rhombohedral NiZnSn₂O₆ [#146]
functional: HSE06
net moment: 0.2 μB/atom

hexagonal Fe₃GaSi₂ [#191], +0.8% (0001) biaxial strain
functional: AM05
net moment: 0.0 μB/atom

orthorhombic NbCoNiSi₂ [#22]
functional: vdW-DF-C09
net moment: 0.0 μB/atom

trigonal VSnS₂Se₂ [#164], -1% (0001) biaxial strain
functional: OFR2
net moment: 0.2 μB/atom